1. the aqueous cleavage of the Si-Si bond of Si(OSiH3)(SiH3)(OH)-SiH3 (a cluster model of silicon with oxygen) by OH⁻, 3 further explicit waters, etchant at 1 mol/L, associative path: ωB97M-V/SMD//B3LYP-D4 (remark: this method missed its lab check) Gibbs energy of activation at 25 °C taken as the largest increase from the reactants or any preceding minimum 50.5 kJ/mol, base-10 logarithm of the per-bond Eyring rate in s⁻¹ at 25 °C and an etchant concentration of 1 mol L⁻¹ 4.0, decimal logarithm of the second-order Eyring rate coefficient per bond in dm³ mol⁻¹ s⁻¹ at 25 °C and infinite dilution 7.2
2. MgAl2 [I41/amd]: DFT-HSE06 (remark: not checked against measurements) Sharvin conductance per unit area through the (001) plane 0.923 ×10¹⁵ S/m², Sharvin conductance per unit area through the (100) plane 1.00 ×10¹⁵ S/m², Sharvin conductance per unit area through the (110) plane 1.04 ×10¹⁵ S/m², Sharvin conductance per unit area through the (101) plane 1.00 ×10¹⁵ S/m², Sharvin conductance per unit area through the (111) plane 1.04 ×10¹⁵ S/m², mean ballistic G/A, averaged over all planes 0.989 ×10¹⁵ S/m²
3. SiH3SiH2* decomposition to SiH3* + SiH2* on an Si-terminated PtSi(011) slab with axes labelled so that b < a < c: harmonic transition-state theory on RPBE//rev-vdW-DF2 log10 of the rate constant of the forward reaction in s⁻¹ at 200 °C 3.3, log10 of the rate constant of the forward reaction in s⁻¹ at 300 °C 4.9, log10 of the rate constant of the forward reaction in s⁻¹ at 400 °C 6.1, log₁₀(k_−1/s⁻¹), reverse step, per site with θ = 1 for each reacting adsorbate, T = 300 °C 2.9
4. B adatom overlayer on Pt(111), surface cell area 1.29 nm²: rev-vdW-DF2 (remark: the surface itself rearranges; lies above a mixture of thinner and denser layers in rev-vdW-DF2) ΔEf per adsorbate at 4.7 nm^-2 vs. BH3(g) and H2(g), mean -1.76 eV